We ran HSE06 on a F atom occupying an O lattice site paired with a F atom occupying an O lattice site in ferroelectric orthorhombic hafnia (charge +1, spin 1/2, on the O site with 3 Hf at a mean 2.10 Å and the O site with 3 Hf at a mean 2.10 Å, about C1 symmetry, nucleus: Hf with 7 O at 2.07 to 2.25 Å, 3.18 Å from the atom with the most spin) (remark: this charge is never the stable one; the electron may be partly the host's own) and found that its Voronoi atomic spin population ρ is 0.213 electrons, its PAW-sphere s spin population of the atom is 0.001 electrons, its local p-channel spin population (PAW-sphere projection) is 0.004 electrons and its d-orbital spin population in the atom's PAW sphere is 0.168 electrons. When La on Al's site next to Y on Al's site in alpha-Al2O3 (R-3c) (charge +1, spin 1/2, about C1 symmetry, nucleus: Y with 10 O at 2.02 to 3.06 Å, part of the defect, 2.51 Å from the atom with the most spin) is calculated with DD-PBE0 on HSE06 geometries, the Voronoi atomic spin population ρ is -0.008 electrons.